Computed values

tetragonal CaLa2YCo in P4/mmm, No. 123
functional: DFT-r2SCAN
Ca 3d PDOS at E_F (states/eV/Ca atom): 0.59
La 5d PDOS at E_F (states/eV/La atom): 1.41
La 4f PDOS at E_F (states/eV/La atom): 0.15
Y 4d PDOS at E_F (states/eV/Y atom): 1.31
Co 3d PDOS at E_F (states/eV/Co atom): 0.37

NiCo4S8 in F-43m
functional: DFT-r2SCAN
Ni 3d PDOS at E_F (states/eV/Ni atom): 0.96
Co 3d PDOS at E_F (states/eV/Co atom): 0.43
S 3p PDOS at E_F (states/eV/S atom): 0.34

rhombohedral NiTi3Te6 in R-3, No. 148
functional: DFT-r2SCAN
Ni 3d PDOS at E_F (states/eV/Ni atom): 0.59
Ti 3d PDOS at E_F (states/eV/Ti atom): 0.87
Te 5s PDOS at E_F (states/eV/Te atom): 0.012
Te 5p PDOS at E_F (states/eV/Te atom): 0.16

tetragonal Pt5AuSi in P4/mmm, No. 123
functional: DFT-r2SCAN
Pt 5d PDOS at E_F (states/eV/Pt atom): 0.67
Au 5d PDOS at E_F (states/eV/Au atom): 0.34
Si 3p PDOS at E_F (states/eV/Si atom): 0.25

tetragonal ordered VW0.8Mo0.2 in P4/mmm, No. 123
functional: DFT-r2SCAN
V 3d PDOS at E_F (states/eV/V atom): 0.76
W 5d PDOS at E_F (states/eV/W atom): 0.57
Mo 4d PDOS at E_F (states/eV/Mo atom): 0.52

Ni4Rh3 in I4/mmm
functional: DFT-r2SCAN
Ni 3d PDOS at E_F (states/eV/Ni atom): 0.94
Rh 4d PDOS at E_F (states/eV/Rh atom): 0.90

FeIrO5 in P-1
functional: r2SCAN+U
Fe 3d PDOS at E_F (states/eV/Fe atom): 0.21
Ir 5d PDOS at E_F (states/eV/Ir atom): 0.75
O 2p PDOS at E_F (states/eV/O atom): 0.27

trigonal BaAg2SnSb2 in P-3m1, No. 164
functional: r2SCAN+rVV10
Ba 5d PDOS at E_F (states/eV/Ba atom): 0.047
Ag 4d PDOS at E_F (states/eV/Ag atom): 0.015
Sn 5s PDOS at E_F (states/eV/Sn atom): 0.007
Sn 5p PDOS at E_F (states/eV/Sn atom): 0.054
Sb 5s PDOS at E_F (states/eV/Sb atom): 0.008
Sb 5p PDOS at E_F (states/eV/Sb atom): 0.086

orthorhombic Ca4PdGe3 in Pmm2, No. 25
functional: DFT-r2SCAN
Ca 3d PDOS at E_F (states/eV/Ca atom): 0.44
Pd 4d PDOS at E_F (states/eV/Pd atom): 0.21
Ge 4s PDOS at E_F (states/eV/Ge atom): 0.040
Ge 4p PDOS at E_F (states/eV/Ge atom): 0.43

YRhB4 in Pbam
functional: DFT-r2SCAN
Y 4d PDOS at E_F (states/eV/Y atom): 0.25
Rh 4d PDOS at E_F (states/eV/Rh atom): 0.46
B 2p PDOS at E_F (states/eV/B atom): 0.13

tetragonal Fr5PdO2Se in P4/mmm, No. 123
functional: r2SCAN+rVV10
Pd 4d PDOS at E_F (states/eV/Pd atom): 1.66
O 2p PDOS at E_F (states/eV/O atom): 0.83
Se 4p PDOS at E_F (states/eV/Se atom): 0.002

tetragonal Sc3ZrZn2 in P4/mmm, No. 123
functional: DFT-r2SCAN
Sc 3d PDOS at E_F (states/eV/Sc atom): 1.00
Zr 4d PDOS at E_F (states/eV/Zr atom): 1.29
Zn 3d PDOS at E_F (states/eV/Zn atom): 0.016